Simulation summary

We ran r2SCAN+rVV10//rev-vdW-DF2 on Ta$_2$O$_5$ (tantalum(V) oxide) (C2/m, no. 12) (remark: not checked against measurements; has imaginary modes) and found that its harmonic free energy of formation at 200 °C (from solid Ta and O2 gas at 1 bar) is -2.775 eV/atom, its harmonic free energy of formation at 300 °C (from solid Ta and O2 gas at 1 bar) is -2.711 eV/atom and its harmonic free energy of formation at 400 °C (from solid Ta and O2 gas at 1 bar) is -2.648 eV/atom. When Sc$_5$Cl$_8$ (pentascandium octachloride) (C2/m, no. 12) is calculated with optB88-vdW//rev-vdW-DF2 (remark: not checked against measurements; has imaginary modes; open d shells are described poorly without a U), the harmonic free energy of formation at 200 °C (from solid Sc and Cl2 gas at 1 bar) is -1.791 eV/atom, the harmonic free energy of formation at 300 °C (from solid Sc and Cl2 gas at 1 bar) is -1.742 eV/atom and the harmonic free energy of formation at 400 °C (from solid Sc and Cl2 gas at 1 bar) is -1.694 eV/atom.